Calculated properties

isolated W adatom on Cu(100) covered with 0.25 ML of N by r²SCAN+rVV10 (remark: this method missed its lab check on metal adatoms; the adatom is metastable, as it's lower once it enters or rearranges the surface; the added element's arrangement is assumed) => atomic adsorption energy with respect to the isolated atom (negative means binding) -6.617 eV
pristine Si0.5Ge0.5(100) in the p(2×2) asymmetric-dimer configuration, one impact of a neutral 50 eV Ar atom, incident along the normal, aimed at a point 0.1 Å from the highest atom, which is Ge, on a line that passes 0.09 Å from Ge at the top and 1.84 Å from Ge 1.7 Å below the top, slab at 0 K, depths below the host's highest atom, negative above it by r²SCAN molecular dynamics (remark: the slab is thin for this impact; one trajectory, not a mean) => projectile depth at 33.7 fs -1.51 Å, projectile depth at 47.3 fs -2.09 Å
gas-phase reaction Cu(hfac)(CNMe) → Cu(hfac) + CNMe, CNMe: methyl isocyanide, hfac: hexafluoroacetylacetonato by a collision-limit estimate on PBE0-D3(BJ) (remark: not checked against measurements) => upper-limit estimate of log10(k_∞ / s⁻¹) at T = 200 °C -4.1, upper-limit estimate of log10(k_∞ / s⁻¹) at T = 300 °C -0.3, upper-limit estimate of log10(k_∞ / s⁻¹) at T = 400 °C 2.3
wurtzite AlN (P6_3mc, #186), silicon-for-aluminum substitution complexed with a hafnium-for-aluminum substitution, charge -1, spin 1/2, about Cs symmetry, nucleus: Al with 4 N at 1.88 to 1.90 Å, 5.5 Å from the atom with the most spin, mean of 2 alike by PBEsol on HSE06 geometries (remark: the isotropic part lacks core polarization) => isotropic hyperfine parameter a for ²⁷Al 8.82 MHz, ²⁷Al anisotropic hyperfine constant b (A∥ = a + 2b) 0.47 MHz
polar o-phase (Pca21) Hf0.5Zr0.5O2 (001) film with 6 layers of metal ions and vacuum on both sides, 1×2 slab, polar along c, layer-by-layer Hf/Zr ordering, each 53 Å² cell carrying 3 added OH⁻ on its positive face and as many H⁺ on its negative face by LDA on r²SCAN+rVV10 geometries (remark: not checked against measurements; includes the effect of the field from its faces' net charge; rough, as the bare film leaves this phase) => H2O adsorption energy per pair of charges placed on the faces, relative to the clean slab (negative if exothermic) -2.023 eV
amorphous In-Zn oxide (In:Zn = 2:1), In atom (with a share of the trapped electrons; neighbours O at 2.19, 2.20, 2.21 and 2.21 Å; nearest metal Zn at 2.62 Å; 3.95 Å from the defect) at interstitial H (charge -1; as a hydroxyl; nearest metals Zn at 2.5 Å, In at 2.6 Å, In at 2.6 Å, Zn at 2.7 Å and In at 2.9 Å) by r²SCAN ΔSCF (remark: not checked against measurements; a learned potential made the glass; it may ionize in a larger cell; metals trap two of the electrons, and in HSE06 such forms are almost never as stable as charge +1; includes a lasting rearrangement of the glass; without the cell's charged background, about 0.2 eV higher per unit of positive charge) => In 3d core-level binding energy shift relative to the In average in the defect-free film -0.44 eV
Ge(111), with one H on each top Ge atom, etch step (*Ge)GeH3 + HF(g) → *GeH + GeH3F(g) (HF breaking the last Ge-Ge back bond), 1.25 nm² cell by RPBE//r²SCAN+rVV10 (remark: r2SCAN+rVV10 missed its lab check on barriers) => E(TS) − E(adsorbed reactants) 1.76 eV, barrier height relative to the separated reactants 1.75 eV, reverse barrier from the adsorbed products 1.69 eV
gaseous MoCl3(NEt2), name: trichloro(diethylamido)molybdenum by binary-encounter-Bethe (BEB) theory on G0W0 levels//ωB97X-D3(BJ) (remark: not checked against measurements) => maximum total electron-impact ionization cross section 29.6 Å², E(σ_max) for electron-impact ionization 71 eV